DFT results

formula  space group  theory  remark  frequency of the most intense Raman mode above 50 cm⁻¹ calculated with HSE06 [cm⁻¹]
Mg₂ZnSeS₂  #36  HSE06  with a line 98% as strong at 278 cm⁻¹  175
arsenopyrite-type RuSbS  -  HSE06  with a line 73% as strong at 318 cm⁻¹  328